DFT results

crystal  case  theory  remark  Gibbs free energy at 25 °C of the upper point relative to the lower point (points taken from the ωB97M-V barrier) [kJ/mol]
acid hydrolysis of the Sn–O bond in the SnO2 cluster model Sn(OH)F2-OSn(OH)3 by aqueous H3O⁺  hydrolysis reaction, 3 additional explicit waters, etchant concentration 1 mol/L  B3LYP-D4/C-PCM  this method missed its lab check; the metal has fewer neighbors than in many solids, so may react far more easily than its film; the metal may hold too few waters; ωB97M-V's barriers on metals are below measured ones; forms with a further bridge, which can be much lower, were left out  56.7
acid hydrolysis of the In–P bond in the InP cluster model In(OH)2(H2O)-PH2 by aqueous H3O⁺  hydrolysis reaction, 3 additional explicit waters, etchant concentration 1 mol/L  B3LYP-D4/C-PCM  this method missed its lab check; the metal has fewer neighbors than in many solids, so may react far more easily than its film; the metal may hold too few waters; ωB97M-V's barriers on metals are below measured ones  83.6
Si-Si oxidation in the SiH(SiH3)2-SiH3 silicon cluster model by H2O2(aq)  6 extra explicit H2O, [etchant] = 1 M, multistep oxidation pathway  B3LYP-D4/C-PCM  this method missed its lab check  118.3
wet-etch step in which aqueous OH⁻ with N(CH3)4⁺ cleaves the Ge-Ge bond of GeH(GeH3)2-GeH3 (cluster model of Ge)  3 additional explicit water molecules, 1 M preassociated etchant, direct pathway without adduct formation  B3LYP-D4/C-PCM  this method missed its lab check; ωB97M-V's barriers for Ge and SiGe are far above those from measured etch rates  107.1